DFT results

* PdSrSb2 in Cmcm, #63: r²SCAN+rVV10 electrons per atom (filled shells, Pd 4d) 9.4, band centre from the Fermi level (filled shells, Pd 4d) -3.54 eV, electrons per atom (filled shells, Sb 5s) 1.7, band centre from the Fermi level (filled shells, Sb 5s) -9.56 eV, electrons per atom (filled shells, Sb 5p) 3.8, band centre from the Fermi level (filled shells, Sb 5p) -3.18 eV
* PdIrY2 in P4/mmm, #123: DFT-r2SCAN reflectance (450 nm) 35 %, reflectance (550 nm) 48 %, reflectance (633 nm) 57 %, reflectance (650 nm) 60 %
* Co2La5Te2 in Cmcm, #63: r²SCAN+rVV10 states at the Fermi level per eV per atom of its element (La 5d) 0.72, states at the Fermi level per eV per atom of its element (La 4f) 0.069, states at the Fermi level per eV per atom of its element (Co 3d) 0.39, states at the Fermi level per eV per atom of its element (Te 5s) 0.008, states at the Fermi level per eV per atom of its element (Te 5p) 0.062
* ZrNb2Ru3 in Cmmm: DFT-r2SCAN electrons per atom (filled shells, Zr 4d) 2.9, band centre from the Fermi level (filled shells, Zr 4d) -3.40 eV, electrons per atom (filled shells, Nb 4d) 4.0, band centre from the Fermi level (filled shells, Nb 4d) -3.37 eV, electrons per atom (filled shells, Ru 4d) 7.3, band centre from the Fermi level (filled shells, Ru 4d) -3.34 eV
* InSbTe2 in R3m, #160: r²SCAN+rVV10 resistivity times mean free path along worst axis 357 ×10⁻¹⁶ Ω m²
* PdPr2RaO5 in P4/mbm, #127: r²SCAN shifted to the HSE06 gap refractive index at long wavelengths 2.17, electronic permittivity 4.69, refractive index at 589 nm 2.22, birefringence at long wavelengths 0.058, birefringence at 589 nm 0.072, Abbe number 28
* hexagonal K2SiF6 in P63mc: DFT-r2SCAN bulk modulus 30 GPa
* MgCdGe2O6 in C2/c: r²SCAN shifted to the HSE06 gap refractive index at 589 nm (at 19° from a) 1.82, refractive index at 589 nm (along b) 1.84, refractive index at 589 nm (at 29° from c) 1.85
* CaHBr in Cmcm: r²SCAN+rVV10 mean electron mass 0.89 m_e
* RuRa3NaO6 in R-3c, #167: DFT-r2SCAN energy of formation -2.23 eV/atom
* Au5Sr4Ge2 in P2/m, #10: DFT-r2SCAN plasma frequency 3.26 eV, rms Fermi velocity 5.13 ×10⁵ m/s, resistivity times mean free path 25.6 ×10⁻¹⁶ Ω m², lowest plasma frequency 2.43 eV, highest plasma frequency 4.01 eV, resistivity times mean free path along best axis 18.5 ×10⁻¹⁶ Ω m²
* CuBF5 in P4/n, #85: DFT-r2SCAN nearest neighbours (B–F) 1.40 Å, nearest neighbours (Cu–F) 1.87 Å
* EuRbGeS4 in P21, #4: r²SCAN+rVV10 plasma frequency 0.52 eV, rms Fermi velocity 0.96 ×10⁵ m/s, resistivity times mean free path 225 ×10⁻¹⁶ Ω m², lowest plasma frequency 0.19 eV, highest plasma frequency 0.83 eV, resistivity times mean free path along best axis 108 ×10⁻¹⁶ Ω m²
* Na4PbS4 in P-421c: DFT-r2SCAN energy of formation -1.01 eV/atom
* Fe5MnTi6 in Cmmm, #65: DFT-r2SCAN mean interband ε2 from 800 to 2500 nm 13
* V16Ag7O40 in Cm, #8: r²SCAN+U magnetisation 0.11 T, spin polarisation at Fermi level 100 %